Simulation summary

hexagonal Ag<sub>5</sub>In in P-62m; BLYP; DOS near E<sub>F</sub> (about ±0.4 eV) 0.275 states/eV per atom
TaNbSi, (110) film, about 9 Å thick ({112} on the underlying tetragonal axes); hybrid DFT (HSE06); calculated band gap 0.00 eV
orthorhombic Ca<sub>2</sub>NiCuSn<sub>4</sub> (010) in Amm2, 8.7 Å thick layer; r²SCAN+rVV10; DOS near E<sub>F</sub> (about ±0.2 eV) 0.470 states/eV per atom
orthorhombic TaNbNi (110) in Fmmm, 8.4 Å thick layer; PET-OMat-S (machine-learned potential); γ<sub>surf</sub> 2.52 J/m^2
orthorhombic Cd<sub>2</sub>HgS<sub>3</sub> (010) in Cmc2<sub>1</sub>, 3.6 Å thick layer; DFT (PBEsol); VBM depth below vacuum 5.60 eV
tetragonal TlIO<sub>4</sub> (100) in I4<sub>1</sub>/a, 8.8 Å thick layer; HISS; calculated band gap 4.29 eV
hexagonal Fe<sub>11</sub>Co in P-6m2, substitutional Ga on the Fe site (site 1 of 6), 9.09% Ga substitution; optB86b-vdW (remark: doubtful); total magnetic moment per cell 1.185 μ_B
rhombohedral Fe<sub>4</sub>CoGa<sub>2</sub> (0001) in R-3m, 5.8 Å thick layer; DFT (r2SCAN); magnetization M 1.85 μ_B/atom
H2P2ZrO6 in P-3, sheet, 1 layer; HSE06+D3; m<sub>e</sub>* 0.86 m_e
tetragonal Ti<sub>2</sub>CuSn in P4/mmm, neutral Sn-on-Ti antisite defect, 32-atom supercell; r²SCAN+SOC; DOS near E<sub>F</sub> (about ±0.4 eV) 0.839 states/eV per atom
hexagonal BeY<sub>3</sub>CrS<sub>7</sub> in P6<sub>3</sub>; r²SCAN+rVV10 (remark: not the ground state); highest spin moment of any atom 2.716 μ_B
monoclinic MnPd<sub>3</sub>Pt<sub>2</sub> in C2; r²SCAN+rVV10 (remark: not the ground state); DOS near E<sub>F</sub> (about ±0.4 eV) 0.939 states/eV per atom; degree of spin polarisation around E<sub>F</sub> 7.12 %; highest spin moment of any atom 4.271 μ_B; mixing energy relative to MnPt<sub>5</sub> and MnPd<sub>5</sub> in the C2/m structure -30.93 meV per atom
CaCu<sub>9</sub>Cd<sub>2</sub>, (100) surface slab, around 8 angstroms thick, outermost cadmium swapped out for silver; DFT-LDA; DOS near E<sub>F</sub> (about ±0.2 eV) 0.369 states/eV per atom
Ta3WMo2 in P4/mmm; r²SCAN+rVV10; DOS near E<sub>F</sub> (about ±0.2 eV) 0.696 states/eV per atom
BaPdCuGa in R3m, (11-20) surface, 8.7 Å film; hybrid DFT (HSE06); work function Φ 2.93 eV
Ga5AlAsSb5 in P3m1, In substituting for Ga (site 2 of 5), 1 in 15; DFT (r2SCAN); calculated energy separation between the highest filled and lowest empty states 0.000 eV
tetragonal Ti<sub>2</sub>RuSi<sub>2</sub> (100) in P4/mbm, 9.2 Å thick layer; hybrid DFT (HSE06); calculated band gap 0.00 eV
monoclinic HfSe<sub>3</sub> in P2<sub>1</sub>/m, substitutional La on the Hf site, substitution level 1/8; MACE-MPA-0+D3(BJ) (machine-learned potential) (remark: doubtful); substitution energy E<sub>sub</sub> -0.57 eV
TiVMoPt in F-43m, (110) surface, 6.5 Å film; MS0; work function Φ 4.62 eV
monoclinic GeCu<sub>2</sub>O<sub>4</sub> in C2/c, substitutional F on the O site, substitution level 1/16; SevenNet-0+D3(BJ) (machine-learned potential); substitution energy E<sub>sub</sub> -0.86 eV
hexagonal FeZn<sub>2</sub>Al<sub>6</sub> in P-62m, neutral Zn-on-Al antisite defect (13-fold site), 27-atom host supercell, chemical potentials taken from the elemental phases; BEEF-vdW; E<sub>f</sub> 0.23 eV
trigonal HfZrAsP (11-20) in P-3m1, 3.7 Å thick layer; DFT (PBEsol); calculated band gap 0.00 eV
CdHg5SeTe5 in P1, neutral Se-on-Hg antisite (site 4 of 5), 24-atom cell; DFT (PBEsol); avg. 1NN radial relaxation around the defect (+ outward, − inward) 0.010 Å; maximum host-atom displacement 0.394 Å
Sc5Al3 in C2/m, Ga substituting for Al (next to 12 Sc), 1 in 12; r²SCAN+SOC; DOS near E<sub>F</sub> (about ±0.4 eV) 0.932 states/eV per atom
rhombohedral La<sub>2</sub>ZnPtO<sub>6</sub> in R-3, neutral vacancy on the O sublattice, 30-atom host supercell, chemical potentials taken from the elemental phases; MACE-MPA-0 (machine-learned potential); E<sub>f</sub> 2.87 eV
KTlTe2 in I4/mcm, Pb substituting for Tl, 1 in 8; DFT-LDA (remark: doubtful); total magnetic moment per cell 0.302 μ_B; highest spin moment of any atom 0.022 μ_B
Sc2ZrNiAu2Al3 in Amm2; PET-OMat-S (machine-learned potential); G<sub>VRH</sub> 38.38 GPa; E<sub>Hill</sub> 103.0 GPa; Poisson's ratio (Voigt–Reuss–Hill average) 0.343; polycrystalline longitudinal elastic wave velocity v<sub>l</sub> 4.651 km/s; aggregate shear-wave velocity V<sub>S</sub> 2.276 km/s; elastic-constant Debye temperature T<sub>D</sub> 291.5 K
orthorhombic LaNi<sub>2</sub>GeN (100) in Cmcm, 5.5 Å thick layer; DFT (PBEsol); DOS near E<sub>F</sub> (about ±0.2 eV) 0.875 states/eV per atom
Cd2HgTe3 in Cmc21, (010) surface, 11.9 Å film; hybrid DFT (HSE06); γ<sub>surf</sub> 0.17 J/m^2
Ba3Rh2O7 in I4/mmm, neutral Ba vacancy (12-fold site), 24-atom cell; hybrid DFT (HSE06); DOS near E<sub>F</sub> (about ±0.4 eV) 0.110 states/eV per atom; degree of spin polarisation around E<sub>F</sub> -82.33 %; total magnetic moment per cell 6.008 μ_B; highest spin moment of any atom 0.747 μ_B
Sn2Te3 in R-3m, P substituting for Te (3-fold site), 1 in 21; r²SCAN+rVV10; lattice parameter a 4.234 Å; unit cell dimension c 29.96 Å; ⟨d<sub>NN</sub>⟩ (dopant site, 3-fold coordination) 2.617 Å; per-atom volume change ΔV/V<sub>0</sub> -1.789 %
hexagonal Mg<sub>3</sub>Sc<sub>3</sub>Pd<sub>2</sub>Au (10-10) in P-62m, 12.4 Å thick layer; DFT (r2SCAN); γ<sub>surf</sub> 1.25 J/m^2